compound & symmetry & system & method & first-shell Re bond distance (max.) [Å] & out-of-plane strain ε$_⊥$ for the (100) orientation [%] \\
\hline
PtReS$_2$Te$_2$ & Imm2 & +1% biaxial strain in the (100) plane & PBEsol & 2.780 & -0.390 \\